Computed values

Formula, Symmetry, measured, Theory, Volumetric mass density [g/cm3], Average nearest-neighbor distance ⟨dNN⟩ [Å], Lattice constant a [Å], Average Al-site bond length (6 nearest neighbors) [Å]
HAlO2, Pa-3, HAlO2 (orthorhombic): density = 3.44 g/cm³, DFT-PBEsol, 3.683, 1.380, 4.765, 1.954